[ωB97M-V//r2SCAN+rVV10] amorphous SiO2 with 4.1 OH per 100 Å² of surface, reaction O-H* + Hf(NO3)4 → O-Hf(NO3)3* + HNO3, 1.45 nm² cell (remark: r2SCAN+rVV10 missed its lab check on barriers; one patch of a glass that a learned potential made; the slab has a lower form): reaction barrier from the adsorbed state = 1.05 eV, transition-state energy relative to the separated reactants = -0.55 eV
[ωB97X-D3(BJ)] the gas-phase oxidative addition Rh(Me-amd)(CO) + NH3 → RhH(Me-amd)(NH2)(CO), Me-amd: N,N'-dimethylacetamidinate (remark: a species has a lower, rearranged form): ΔrS(298 K, 1 bar) = -149.5 J/(mol K), ZPE contribution to the enthalpy of reaction = 0.8 kJ mol⁻¹
[RPBE-D3//r2SCAN+rVV10] SiMe3(NHSiMe3) adsorbed on hydroxylated monoclinic HfO2(-111), with 2.3 terminal OH and 2.3 bridging OH per nm², coverage 0.76 per nm², intact (remark: not checked against measurements): E_ads (negative for stable adsorption) = -1.08 eV
[PBEsol] 6-atom Ag cluster on bare distorted cubic TaN(100), lowest form found, unreacted with the surface (remark: the same calculation in r2SCAN+rVV10 missed its lab check; a larger cell may hold a lower, longer shape; a soft, vacancy-free slab, unlike the real crystal): ΔE for detaching one adatom to infinite separation on the surface = 0.93 eV
[HSE06] t-phase HfO2 (P42/nmc) with 18.8% Fe (cation-site basis) and 4.69% compensating O vacancies (O-site basis), stress-free, one quasi-random Hf26Fe6O61 cell (remark: the same calculation in r2SCAN+rVV10 missed its lab check; the tetragonal cell is distorted, and is tetragonal only on average): direction-averaged clamped-strain static permittivity = 27.8, lowest eigenvalue of the clamped static dielectric tensor = 21.1, intermediate principal static dielectric constant at constant strain = 25.5, largest principal static relative permittivity ε^S = 36.8
[r2SCAN] amorphous Ga-Zn oxide (Ga:Zn = 2:1), H atom (neighbours Ga at 1.65 Å (which has 4 O), Ga at 1.79 Å (4 O); nearest O at 2.47 and 2.49 Å) at an O vacancy holding one H (charge 0; as H on metal; the missing O was bonded to 3 Ga; nearest metals Ga at 1.7 Å, Ga at 1.7 Å, Ga at 2.0 Å, Ga at 3.3 Å and Zn at 3.4 Å) (remark: not checked against measurements; a learned potential made the glass; this form is never the stable one in HSE06): isotropic hyperfine constant A_iso of ¹H = 134 MHz, ¹H HFCC (smallest-magnitude principal component) = 125 MHz, A_mid(¹H) (hyperfine principal value of intermediate magnitude) = 129 MHz, ¹H HFCC (largest-magnitude principal component) = 147 MHz
[optB88-vdW//r2SCAN+rVV10] bare Ru(0001) slab, reaction Ru(C6H6)(chd) → C12H13Ru* + H* (by C-H scission; Ru(C6H6)(chd) = (benzene)(1,3-cyclohexadiene)ruthenium) at a full inhibitor layer of acetylacetone (enol) (bound by Hacac → C5H7O2* + ½ H2; 2.5 per nm²), 1.57 nm² cell (remark: not checked against measurements; the inhibitors move aside, over an unknown barrier): reaction energy from the separated reactants to the adsorbed products = -0.05 eV
[transition-state theory on rev-vdW-DF2//r2SCAN+rVV10] bare TiN(100), SiH2I2 adsorbed on a full inhibitor layer of aniline (bound by aniline → C6H6N* + ½ H2; 4.5 per nm²), less one molecule per cell,, 1.78 nm² cell (remark: not checked against measurements; with estimated vibrations): Arrhenius activation energy of molecular desorption at 400 °C = 0.59 eV, log10 of the rate coefficient for molecular desorption in s⁻¹ at 250 °C = 11.0, log10 of the rate coefficient for molecular desorption in s⁻¹ at 400 °C = 12.3, log10 of the rate coefficient for molecular desorption in s⁻¹ at 550 °C = 13.1
[ωB97X-D3(BJ)] gaseous CoOI, name: iodooxocobalt: ω_1 (harmonic, 4 modes in ascending order) = 81 cm^-1, ω_2 (harmonic, 4 modes in ascending order) = 82 cm^-1, ω_3 (harmonic, 4 modes in ascending order) = 262 cm^-1, ω_4 (harmonic, 4 modes in ascending order) = 881 cm^-1
[HSE06] diamond cubic Si (Fd-3m), Ge on Si's site, in its lowest form at each charge: relaxation volume of the defect with charge 0 = 2.4 Å3, rate of change of formation energy with (001) in-plane biaxial tensile strain at charge 0 = -18 meV/%, ∂E_form/∂ε for [110] uniaxial loading with free lateral relaxation, tensile strain positive, charge 0 = -9 meV/%
[harmonic transition-state theory on RPBE//rev-vdW-DF2] CHC(O)CF(O)O* dissociation into CHCO* and OCFO* on Cu(111): log10 k_fwd (s⁻¹) at 200 °C = 7.2, log10 k_fwd (s⁻¹) at 300 °C = 8.2, log10 k_fwd (s⁻¹) at 400 °C = 8.9, common logarithm of the rate constant of the back reaction in s⁻¹ per site, at 300 °C and unit coverages = -11.5
[PBE0-D3(BJ)//ωB97X-D3(BJ)] gas-phase negative ion formation via e⁻ + CrOCl2 → CrCl2 + O⁻ (remark: not checked against measurements): Eth (thermochemical, 0 K) = 3.09 eV
[rev-vdW-DF2//r2SCAN+rVV10] SiHMe3 adsorbed on amorphous Si3N4 with 4.3 NH2 and 4.3 NH per nm², coverage 0.86 per nm², reacted: split into SiC3H9 (on N) and H (on Si), 1 Si-H bond opened (remark: not checked against measurements; one small patch, and a learned potential made the glass; the surface is metastable, as it has a lower form; other products may be lower): ΔE_ads, reactive, from the gas phase (exothermic < 0) = -0.63 eV
[harmonic transition-state theory on RPBE//rev-vdW-DF2] breakdown of the cyclopentadienyl complex Al(CH3CH(CH2)CH3)2(Cp) into Al(CH3CH(CH2)CH3)(Cp) and CH3CH(CH2)CH3 (all adsorbed) on the aluminum/scandium-terminated (111) face of Al3Sc (remark: the reactant is unbound in this method, so this means little): log10 k_fwd (s⁻¹) at 200 °C = 6.1, log10 k_fwd (s⁻¹) at 300 °C = 7.2, log10 k_fwd (s⁻¹) at 400 °C = 8.0
[r2SCAN with HSE06 band edges] B-Ta2O5, substitutional Ru on the Ta site (Ru_Ta), with the pure elements as reservoirs (remark: not checked against measurements): formation energy with the Fermi level at midgap = 7.75 eV, preferred defect charge q with the electron chemical potential at mid-gap = 0.00 e
[r2SCAN on HSE06 geometries] 3C-SiC, substitutional O on the C site (O_C), 3C polytype, charge +1, spin 1/2, about Td symmetry, nucleus: C with 4 Si at 1.89 Å, 5.53 Å from the atom with the most spin, mean of 8 alike (remark: the cell is far too small for this state): local spin population from Voronoi analysis = 0.002 electrons
[r2SCAN on HSE06 geometries] ordered Hf0.5Zr0.5O2 (Pc), substitutional Cu on the Hf site (Cu_Hf), polar orthorhombic phase, Hf and Zr in alternate (001) planes, charge +2, spin 3/2, about C1 symmetry, nucleus: Hf with 7 O at 2.04 to 2.21 Å, 3.64 Å from the atom with the most spin (remark: a lower, rearranged state exists): local spin population from Voronoi analysis = -0.018 electrons
[HSE06 on r2SCAN+rVV10 geometries] monoclinic (P21/c) ZrO2 with Ge on 9.38% of the cation sites, stress-free, one quasi-random Zr29Ge3O64 cell (remark: not checked against measurements; the polar phase is strongly distorted): highest occupied level relative to that of the polar Pca2_1 phase, aligned at the anions = 0.01 eV, conduction-band-minimum shift from the polar Pca21 phase's value, anion-aligned = -0.24 eV
[r2SCAN-D4//ωB97X-D3(BJ)] the gas-phase dissociation OMCTS → C8H23O4Si4 (SMILES [CH2][Si]1(C)O[Si](C)(C)O[Si](C)(C)O[Si](C)(C)O1) + H, parent molecule: octamethylcyclotetrasiloxane (remark: not checked against measurements): bond cleavage energy at 0 K = 4.14 eV
[PBEsol + Kubo-Greenwood] NiAl (Pm-3m), Al randomly substituted for Ni, 2.8 per 100 lattice sites, or 6% of the Ni sites, atoms at rest, averaged over directions (remark: not checked against measurements): residual (zero-temperature) resistivity = 6.4 uOhm cm, concentration-normalised residual resistivity of the defects = 2.3 μΩ cm per % of sites
[rev-vdW-DF2] a 4-layer stack of WS2 in AbA BcB AbA BaB stacking, sites lettered from the bottom, anions in capitals (remark: not checked against measurements): electrostatic potential offset of layer 2 relative to layer 1 (averaged over each layer's atoms, layers labelled from the bottom) = -51.4 mV, electrostatic potential offset of layer 3 relative to layer 2 (averaged over each layer's atoms, layers labelled from the bottom) = 59.8 mV, electrostatic potential offset of layer 4 relative to layer 3 (averaged over each layer's atoms, layers labelled from the bottom) = -8.3 mV
[PBEsol on rescaled r2SCAN geometries] TiAl (P4/mmm), migration of the S interstitial (remark: not checked against measurements; run without spin, though r2SCAN would give the crystal moments): classical energy barrier to three-dimensional migration (no ZPE) = 1.96 eV, activation energy for three-dimensional migration including r2SCAN zero-point energy = 1.93 eV
[r2SCAN+rVV10] porous organosilicate glass (SiCOH) with a CH3:Si ratio of 2:3 (Si27C18O45H54 model), reaction Si-O + HBr → Si-Br + H-O of one molecule with one Si-O bond, at one 1.64 Å bond picked for a low transition state, with the attacked Si bonded to 3 O and 1 C, and the leaving O to 2 Si at an angle of 128° to the bond, with the molecule beside it, before it reacts (remark: the glass is a bond-switching model): distance of the departing oxygen atom from the attacked silicon atom = 1.65 Å, Si–Br distance (attacked atom to the molecule's Br) = 4.03 Å, Br(molecule)–H(transferred) distance = 1.44 Å, r(leaving O···transferred H) = 3.33 Å
[r2SCAN with semicore states] amorphous In-Ga-Zn-O (In:Ga:Zn = 1:1:2), O atom (bonded to 2 Ga and 1 Zn at 1.89 to 2.03 Å), defect-free, quenched sample 5 (remark: such values missed their lab check; a learned potential made the glass): NQCC C_Q for ¹⁷O = 4.85 MHz
[r2SCAN] RuO2 (P4_2/mnm), migration of the H interstitial, at the highest saddle for diffusion along [001], H next to 2 O (remark: run without spin, though r2SCAN would give the crystal moments): H Bader charge = 0.61 e, H Bader volume = 1.1 Å3
[ωB97M-V//r2SCAN+rVV10] HBr adsorbed on bare InP(110), coverage 0.68 per nm², reacted: split into Br (on In) and H (on P), 1 Br-H bond opened (remark: the same calculation in r2SCAN+rVV10 missed its lab check; other products may be lower): ΔE_ads, reactive, from the gas phase (exothermic < 0) = -1.60 eV
[r2SCAN-D4//ωB97X-D3(BJ)] gas-phase dissociation MoO(acac)2 → Mo(acac)2 + O, acac: acetylacetonato (remark: not checked against measurements): bond cleavage energy at 0 K = 5.92 eV
[scalar-relativistic ωB97M-V] Li + Sr system (two neutral atoms in free space), lowest electronic state found, relative to the separate atoms (remark: not checked against measurements): interatomic potential at 0.8 Å = 75.90 eV, interatomic potential at 0.9 Å = 52.37 eV, interatomic potential at 1 Å = 36.52 eV, interatomic potential at 1.1 Å = 25.60 eV, interatomic potential at 1.2 Å = 18.10 eV, interatomic potential at 1.3 Å = 12.99 eV
[PW6B95-D3(BJ)//ωB97X-D3(BJ)] the product complex of the gas-phase abstraction RhF6 + CH3 → RhF5 + CH3F, triplet (remark: not checked against measurements): enthalpy minus the summed enthalpies of the isolated reactants, all at 298 K = -383.6 kJ mol⁻¹
[HSE06//r2SCAN+rVV10] rearranged form of amorphous Al2O3 with OH, after replacing 1.8 OH per nm² by F, reaction OH(surface) + 1/2 F2(g) → F(surface) + 1/2 O2(g) + 1/2 H2(g), 1.11 nm² cell (remark: not checked against measurements; one patch of a glass that a learned potential made): mean differential reaction energy over the range from zero to this coverage = -0.82 eV
[LAK ΔSCF on r2SCAN geometries] amorphous In-Ga-Zn-O (In:Ga:Zn = 2:2:1), O atom (of a hydroxyl; neighbours Zn at 2.07 Å (which has 4 O), In at 2.22 Å (5 O), In at 2.32 Å (6 O); H at 0.969 Å; 0.97 Å from the defect) at interstitial H (charge -1; as a hydroxyl; nearest metals Zn at 2.4 Å, Zn at 2.5 Å, In at 2.8 Å, In at 2.9 Å and In at 2.9 Å) (remark: a learned potential made the glass; metals trap two of the electrons, and in HSE06 such forms are almost never as stable as charge +1; includes a lasting rearrangement of the glass; without the cell's charged background, about 0.2 eV higher per unit of positive charge): O 1s binding energy relative to the average for oxygen in the defect-free film = 1.07 eV
[HSE06 (relaxed in HSE06) + transition-state theory with r2SCAN prefactors] amorphous indium gallium zinc oxide (In:Ga:Zn = 2:1:2 in atomic ratio) with interstitial hydrogen, mean over sites (remark: a learned potential made the glass; not checked against measurements; in r2SCAN it would probably ionise first at some sites): log₁₀ Γ (Γ in s⁻¹), minimum-barrier H hop between metal sites, charge -1, T = 100 °C = 1.7, log₁₀ Γ (Γ in s⁻¹), minimum-barrier H hop between metal sites, charge -1, T = 250 °C = 5.0, log₁₀ Γ (Γ in s⁻¹), minimum-barrier H hop between metal sites, charge -1, T = 400 °C = 6.8